## Si–N bond-breaking step in wet etching of silicon nitride by aqueous F⁻ (Si(OH)-NH at one corner of a Si4(NH)6 cage cluster, H at the others), extra explicit waters: 3, etchant: 1 M, mechanism: associative
ωB97M-V/SMD//B3LYP-D4 results
remark: this method missed its lab check; the change with temperature is unreliable; ωB97M-V's Si-N barriers are far below those from measured etch rates
activation free energy at 80 °C (largest rise from the reactants or any earlier minimum): 64.5 kJ/mol
log10 of the Eyring rate constant per bond (s⁻¹) at 80 °C and 1 M etchant: 3.3

## Si–N bond cleavage in the silicon oxynitride cluster model Si(OSiH3)3-NHSiH3 by HF2⁻ in aqueous solution, extra explicit waters: 3, etchant: 1 M, mechanism: associative
ωB97M-V/SMD//B3LYP-D4 results
remark: this method missed its lab check; the change with temperature is unreliable; ωB97M-V's Si-N barriers are far below those from measured etch rates
activation free energy at 80 °C (largest rise from the reactants or any earlier minimum): 57.1 kJ/mol
log10 of the Eyring rate constant per bond (s⁻¹) at 80 °C and 1 M etchant: 4.4

## cleavage of the Zr-N bond by aqueous F⁻ in the Zr(OH)3-NHZr(OH)3 cluster model of an oxidized Zr nitride surface, microsolvated by 3 extra waters, 1 mol/L etchant, metal binds the entering ligand first
ωB97M-V/SMD//B3LYP-D4 results
remark: this method missed its lab check; the change with temperature is unreliable; the metal has fewer neighbors than in many solids, so may react far more easily than its film; the metal may hold too few waters; ωB97M-V's barriers on metals are below measured ones; forms with a further bridge, which can be much lower, were left out
activation free energy at 80 °C (largest rise from the reactants or any earlier minimum): 59.4 kJ/mol
log10 of the Eyring rate constant per bond (s⁻¹) at 80 °C and 1 M etchant: 4.1

## neutral aqueous hydrolysis of SiH2(OH)–Ge(SiH3)3 (a cluster mimicking SiGe) at the Si–Ge bond, +3 explicit H2O, pure H2O, associative
ωB97M-V/SMD//B3LYP-D4 results
remark: this method missed its lab check; the change with temperature is unreliable; ωB97M-V's barriers for Ge and SiGe are far above those from measured etch rates
activation free energy at 80 °C (largest rise from the reactants or any earlier minimum): 63.3 kJ/mol
common logarithm of the transition-state theory (TST) rate per bond per second in pure water at 80 °C: 3.5
activation free energy at 160 °C (largest rise from the reactants or any earlier minimum): 75.3 kJ/mol
common logarithm of the transition-state theory (TST) rate per bond per second in pure water at 160 °C: 3.9

## acid hydrolysis of the Si–F bond in SiH2(SiH3)–F (a cluster model of halogen-etched silicon) by H3O⁺ in aqueous solution, extra explicit waters: 3, etchant: 1 M, mechanism: associative
ωB97M-V/SMD//B3LYP-D4 results
remark: this method missed its lab check; the change with temperature is unreliable; probably too high, as the hydronium must stay beside the bond
activation free energy at 80 °C (largest rise from the reactants or any earlier minimum): 81.5 kJ/mol
log10 of the Eyring rate constant per bond (s⁻¹) at 80 °C and 1 M etchant: 0.8
activation free energy at 160 °C (largest rise from the reactants or any earlier minimum): 94.7 kJ/mol
log10 of the Eyring rate constant per bond (s⁻¹) at 160 °C and 1 M etchant: 1.5

## aqueous cleavage of the Si-Si bond of SiH(OSiH3)(SiH3)-SiH3 (a cluster model of silicon's native oxide) by F⁻, extra explicit waters: 3, etchant: 1 M, mechanism: associative
ωB97M-V/SMD//B3LYP-D4 results
remark: this method missed its lab check; the change with temperature is unreliable; B3LYP-D4 and ωB97M-V disagree, so the saddle may be misplaced
activation free energy at 80 °C (largest rise from the reactants or any earlier minimum): 75.0 kJ/mol
log10 of the Eyring rate constant per bond (s⁻¹) at 80 °C and 1 M etchant: 1.8

## cleavage of the Si–N bond by aqueous HF2⁻ in the Si(CH3)(OH)2-NHSiH3 cluster model of SiCN, extra explicit waters: 3, etchant: 1 M, mechanism: associative
ωB97M-V/SMD//B3LYP-D4 results
remark: this method missed its lab check; the change with temperature is unreliable; ωB97M-V's Si-N barriers are far below those from measured etch rates
activation free energy at 80 °C (largest rise from the reactants or any earlier minimum): 73.8 kJ/mol
log10 of the Eyring rate constant per bond (s⁻¹) at 80 °C and 1 M etchant: 1.9

## aqueous cleavage of the Si-O bond of Si(OH)3-OAs(OH)2 (a cluster model of arsenic-doped oxide) by water, +3 explicit H2O, pure H2O, associative
ωB97M-V/SMD//B3LYP-D4 results
remark: this method missed its lab check; the change with temperature is unreliable
activation free energy at 80 °C (largest rise from the reactants or any earlier minimum): 90.9 kJ/mol
common logarithm of the transition-state theory (TST) rate per bond per second in pure water at 80 °C: -0.6
activation free energy at 160 °C (largest rise from the reactants or any earlier minimum): 107.5 kJ/mol
common logarithm of the transition-state theory (TST) rate per bond per second in pure water at 160 °C: 0.0

## cleavage of the Si–Ge bond by aqueous OH⁻ in the SiH3-GeH3 cluster model of SiGe, extra explicit waters: 3, etchant: 1 M, mechanism: associative
ωB97M-V/SMD//B3LYP-D4 results
remark: this method missed its lab check; the change with temperature is unreliable; ωB97M-V's barriers for Ge and SiGe are far above those from measured etch rates
activation free energy at 80 °C (largest rise from the reactants or any earlier minimum): 63.0 kJ/mol
log10 of the Eyring rate constant per bond (s⁻¹) at 80 °C and 1 M etchant: 3.5

## Si–O bond cleavage in Si(OSiH3)2(NH2)-OSiH3 (silicon oxynitride cluster model) via acid hydrolysis with H3O⁺ in water, extra explicit waters: 3, etchant: 1 M, mechanism: associative
ωB97M-V/SMD//B3LYP-D4 results
remark: this method missed its lab check; the change with temperature is unreliable
activation free energy at 80 °C (largest rise from the reactants or any earlier minimum): 39.3 kJ/mol
log10 of the Eyring rate constant per bond (s⁻¹) at 80 °C and 1 M etchant: 7.1
activation free energy at 160 °C (largest rise from the reactants or any earlier minimum): 56.5 kJ/mol
log10 of the Eyring rate constant per bond (s⁻¹) at 160 °C and 1 M etchant: 6.1

## aqueous cleavage of the Al-O bond of Al(OH)2(H2O)-OSi(OH)3 (a cluster model of a silicate of Al) by water (helped by NH3), with 3 extra water molecules treated explicitly, 1 mol L⁻¹ etchant, via hydrolysis
ωB97M-V/SMD//B3LYP-D4 results
remark: this method missed its lab check; the change with temperature is unreliable; the metal has fewer neighbors than in many solids, so may react far more easily than its film; the metal may hold too few waters; ωB97M-V's barriers on metals are below measured ones; forms with a further bridge, which can be much lower, were left out
activation free energy at 80 °C (largest rise from the reactants or any earlier minimum): 83.6 kJ/mol
log10 of the Eyring rate constant per bond (s⁻¹) at 80 °C and 1 M etchant: 0.5

## aqueous cleavage of the Si-O bond of Si(OH)2-O in the ring Si(OH)2O(SiH2O)3 (a cluster model of SiO2) by water, +3 explicit H2O, pure H2O, associative
ωB97M-V/SMD//B3LYP-D4 results
remark: this method missed its lab check; the change with temperature is unreliable
activation free energy at 80 °C (largest rise from the reactants or any earlier minimum): 98.3 kJ/mol
common logarithm of the transition-state theory (TST) rate per bond per second in pure water at 80 °C: -1.7
activation free energy at 160 °C (largest rise from the reactants or any earlier minimum): 114.8 kJ/mol
common logarithm of the transition-state theory (TST) rate per bond per second in pure water at 160 °C: -0.9

## the aqueous cleavage of the In-O bond of In(OH)2(H2O)-OIn(OH)2(H2O) (a cluster model of In2O3) by HO2⁻ (keeping its O-O bond), 3 further explicit waters, etchant at 1 mol/L, a path on which the metal first binds the new group
ωB97M-V/SMD//B3LYP-D4 results
remark: this method missed its lab check; the change with temperature is unreliable; the metal has fewer neighbors than in many solids, so may react far more easily than its film; the metal may hold too few waters; ωB97M-V's barriers on metals are below measured ones; forms with a further bridge, which can be much lower, were left out
activation free energy at 80 °C (largest rise from the reactants or any earlier minimum): 40.9 kJ/mol
log10 of the Eyring rate constant per bond (s⁻¹) at 80 °C and 1 M etchant: 6.8

## the aqueous cleavage of the Sc-O bond of ScF2(H2O)-OSc(OH)2(H2O) (a cluster model of Sc2O3) by OH⁻, 3 further explicit waters, etchant at 1 mol/L, hydrolysis
ωB97M-V/SMD//B3LYP-D4 results
remark: this method missed its lab check; the change with temperature is unreliable; the metal has fewer neighbors than in many solids, so may react far more easily than its film; the metal may hold too few waters; ωB97M-V's barriers on metals are below measured ones; forms with a further bridge, which can be much lower, were left out
activation free energy at 80 °C (largest rise from the reactants or any earlier minimum): 56.7 kJ/mol
log10 of the Eyring rate constant per bond (s⁻¹) at 80 °C and 1 M etchant: 4.5

## wet-etch step in which F⁻(aq) cleaves the Si-Si bond of SiH2(OH)-Si(SiH3)(GeH3)2 (cluster model of SiGe), extra explicit waters: 3, etchant: 1 M, mechanism: associative
ωB97M-V/SMD//B3LYP-D4 results
remark: this method missed its lab check; the change with temperature is unreliable
activation free energy at 80 °C (largest rise from the reactants or any earlier minimum): 59.1 kJ/mol
log10 of the Eyring rate constant per bond (s⁻¹) at 80 °C and 1 M etchant: 4.1

## aqueous cleavage of the Si-O bond of Si((CH2)3NH2)(OH)2-OSiH3 (a cluster model of a low-k film or a silane's monolayer) by HF with H3O⁺, associative reaction path, 1 M etchant as a preformed complex, 3 added explicit waters
ωB97M-V/SMD//B3LYP-D4 results
remark: this method missed its lab check; the change with temperature is unreliable
activation free energy at 80 °C (largest rise from the reactants or any earlier minimum): 44.9 kJ/mol
log10 of the Eyring rate constant per bond (s⁻¹) at 80 °C and 1 M preassociated etchant: 6.2

## aqueous-phase oxidation of GeH(GeH3)2-SiH3 (a cluster representing SiGe) at the Ge-Si bond by the HO2⁻ ion, explicit solvation by 3 extra waters, 1 molar etchant, oxidation in more than one elementary step
ωB97M-V/SMD//B3LYP-D4 results
remark: this method missed its lab check; the change with temperature is unreliable; ωB97M-V's barriers for Ge and SiGe are far above those from measured etch rates
activation free energy at 80 °C (largest rise from the reactants or any earlier minimum): 55.4 kJ/mol
log10 of the Eyring rate constant per bond (s⁻¹) at 80 °C and 1 M etchant: 4.7

## scission of the Si–Si bond in the Si native oxide model cluster SiH(OSiH3)(SiH3)-SiH3 by aqueous OH⁻, extra explicit waters: 3, etchant: 1 M, mechanism: associative
ωB97M-V/SMD//B3LYP-D4 results
remark: this method missed its lab check; the change with temperature is unreliable; rough, as its top isn't a saddle
activation free energy at 80 °C (largest rise from the reactants or any earlier minimum): 44.0 kJ/mol
log10 of the Eyring rate constant per bond (s⁻¹) at 80 °C and 1 M etchant: 6.4

## aqueous cleavage of the Si-H bond of Si(OSiH3)3-H (a cluster model of silicon's native oxide) by water (helped by ethylenediamine), extra explicit waters: 3, etchant: 1 M, mechanism: associative
ωB97M-V/SMD//B3LYP-D4 results
remark: this method missed its lab check; the change with temperature is unreliable
activation free energy at 80 °C (largest rise from the reactants or any earlier minimum): 80.0 kJ/mol
log10 of the Eyring rate constant per bond (s⁻¹) at 80 °C and 1 M etchant: 1.0

## the aqueous cleavage of the Si-F bond of Si(OSiH3)2(OH)-F (a cluster model of fluorinated SiO2) by OH⁻, 3 further explicit waters, etchant at 1 mol/L, associative path
ωB97M-V/SMD//B3LYP-D4 results
remark: this method missed its lab check; the change with temperature is unreliable
activation free energy at 80 °C (largest rise from the reactants or any earlier minimum): 63.4 kJ/mol
log10 of the Eyring rate constant per bond (s⁻¹) at 80 °C and 1 M etchant: 3.5

## the aqueous cleavage of the Si-N bond of Si(NH2)-NH at a corner of the cage Si4(NH)6, whose other corners bear H (a cluster model of silicon nitride) by HF with H3O⁺, 3 further explicit waters, etchant at 1 mol/L, its parts already together, direct path with no adduct
ωB97M-V/SMD//B3LYP-D4 results
remark: this method missed its lab check; the change with temperature is unreliable; ωB97M-V's Si-N barriers are far below those from measured etch rates
activation free energy at 80 °C (largest rise from the reactants or any earlier minimum): 14.2 kJ/mol
log10 of the Eyring rate constant per bond (s⁻¹) at 80 °C and 1 M preassociated etchant: 10.8

## neutral aqueous hydrolysis of In(OH)2(H2O)–PH2 (a cluster mimicking InP) at the In–P bond, no further explicit waters, etchant at 1 mol/L, hydrolysis
ωB97M-V/SMD//B3LYP-D4 results
remark: this method missed its lab check; the change with temperature is unreliable; a lower path may exist; the metal has fewer neighbors than in many solids, so may react far more easily than its film; the metal may hold too few waters; ωB97M-V's barriers on metals are below measured ones
activation free energy at 80 °C (largest rise from the reactants or any earlier minimum): 138.5 kJ/mol
common logarithm of the transition-state theory (TST) rate per bond per second in pure water at 80 °C: -7.6
activation free energy at 160 °C (largest rise from the reactants or any earlier minimum): 146.1 kJ/mol
common logarithm of the transition-state theory (TST) rate per bond per second in pure water at 160 °C: -4.7

## the aqueous cleavage of the Si-C bond of Si(OH)3-CH3 (a cluster model of a low-k organosilicate) by F⁻ with NH4⁺, 3 further explicit waters, etchant at 1 mol/L, its parts already together, associative path
ωB97M-V/SMD//B3LYP-D4 results
remark: this method missed its lab check; the change with temperature is unreliable
activation free energy at 80 °C (largest rise from the reactants or any earlier minimum): 175.0 kJ/mol
log10 of the Eyring rate constant per bond (s⁻¹) at 80 °C and 1 M preassociated etchant: -13.0

## aqueous cleavage of the Ge-O bond of Ge(GeH3)3-OH (a cluster model of germanium) by H2O2 (keeping its O-O bond), extra explicit waters: 3, etchant: 1 M, mechanism: associative
ωB97M-V/SMD//B3LYP-D4 results
remark: this method missed its lab check; the change with temperature is unreliable
activation free energy at 80 °C (largest rise from the reactants or any earlier minimum): 116.7 kJ/mol
log10 of the Eyring rate constant per bond (s⁻¹) at 80 °C and 1 M etchant: -4.4